We ran HSE06 (relaxed in HSE06) on interstitial O in amorphous InGaZnO4 of low density (4.75 g/cm³) (at a site where it rests at charge 0 as a peroxide ion, with O bonded to Ga at 1.90 Å, Ga at 1.95 Å, and O bonded to Zn at 2.07 Å, In at 2.33 Å) (remark: a learned potential made the glass; not checked against measurements, and a related check on crystals missed; the RPA puts such levels lower in energy; one site in one model) and found that its trap depth E_c − E_t (0/2−) is 1.10 eV.